ωB97M-V/SMD//B3LYP-D4 predicts that the aqueous reaction of H2SO5 with Ge(GeH3)(OH)2-GeH3 (a model cluster for germanium) that oxidizes the Ge–Ge bond (multi-step oxidation pathway, 3 extra explicit waters, 1 mol L⁻¹ pre-associated etchant) (remark: this method missed its lab check; probably too high, as this functional overestimates saddles with a long O-O bond; ωB97M-V's barriers for Ge and SiGe are far above those from measured etch rates) has a Gibbs free energy of activation ΔG‡ at 25 °C for the greatest climb from the reactants or any previously reached minimum of 103.5 kJ mol⁻¹ and a decadic logarithm of the Eyring–Polanyi rate per bond in s⁻¹ at 25 °C with the pre-formed etchant complex at 1 mol dm⁻³ of -5.3.